LAK on r2SCAN geometries gives a Ga atom (bonded to 4 O; 2.89 Å from the defect) at an O vacancy (charge +2; the missing O was bonded to 3 Ga; nearest metals Ga at 1.7 Å, Ga at 2.4 Å, Ga at 2.7 Å, Ga at 2.9 Å and Ga at 3.2 Å) in amorphous Ga-Zn oxide (Ga:Zn = 5:1) (remark: such values missed their lab check; a learned potential made the glass) a ⁷¹Ga NMR quadrupolar coupling parameter C_Q of 28.0 MHz.
LAK on r2SCAN geometries gives a Ga atom (bonded to 4 O; 3.69 Å from the defect) at interstitial H (charge +1; as a hydroxyl; nearest metals Ga at 2.4 Å, Ga at 2.5 Å, In at 2.5 Å, Ga at 2.7 Å and Ga at 3.3 Å) in amorphous oxide of In and Ga in the atomic ratio 1:5 (remark: such values missed their lab check; a learned potential made the glass) a ⁷¹Ga NMR quadrupolar coupling parameter C_Q of 11.6 MHz.
r²SCAN gives a Ga atom (bonded to 4 O; 3.54 Å from the defect) at an O vacancy with one H 2.0 Å away (charge -1; as H on metal; the missing O was bonded to 2 Ga and 2 Zn; the metals nearest to the vacant site are Ga at 1.5 Å, Zn at 1.6 Å, Ga at 2.0 Å, Zn at 2.7 Å and Zn at 2.8 Å) in amorphous Ga-Zn oxide (Ga:Zn = 2:1) (remark: such values missed their lab check; a learned potential made the glass; metals trap two of the electrons; the sign means little, as η is near 1) a ⁷¹Ga NMR quadrupolar coupling parameter C_Q of -12.0 MHz and a η (EFG) of 0.95.
HSE06 on r2SCAN geometries predicts that a Ga atom (with a share of the trapped electrons; neighbours O at 1.87, 1.89 and 1.90 Å; nearest metal Ga at 2.59 Å; 1.54 Å from the defect) at an O vacancy (charge 0; the missing O was bonded to 2 Ga and 1 Zn; nearest metals Ga at 1.5 Å, Ga at 1.6 Å, Zn at 2.2 Å, Zn at 3.6 Å and Zn at 3.6 Å) in amorphous 1:4:1 indium-gallium-zinc oxide (remark: such values missed their lab check; a learned potential made the glass) has a ⁷¹Ga NMR quadrupolar coupling parameter C_Q of 19.9 MHz and a η (EFG) of 0.64.
HSE06 on r2SCAN geometries predicts that a Ga atom (bonded to 4 O and 1 H; to 4 O without the defect; 1.78 Å from the defect) at interstitial H (charge -1; as H on metal; nearest metals Ga at 1.6 Å, Ga at 1.8 Å, Ga at 2.8 Å, Ga at 2.9 Å and Ga at 3.0 Å) in a-Ga$_{2}$O$_{3}$ (remark: such values missed their lab check; a learned potential made the glass; usually not the lowest form at this charge) has a ⁷¹Ga NMR quadrupolar coupling parameter C_Q of -21.7 MHz.